Calculated properties

[r2SCAN] monoclinic HfO2, defect pair of hydrogen at an interstitial site and fluorine replacing oxygen (H_i–F_O), on the O site with 3 Hf neighbours at a mean 2.08 Å, net spin 1 μB at charge -1 and 0 μB at charge -2, in a metastable form at charge -2 (remark: one charge is never the lowest (negative U); one charge would lose its carrier to a band; such barriers missed their lab check, and real ones can be far lower): classical capture barrier from the configuration-coordinate curves (electron capture at charge -1) = 0.32 eV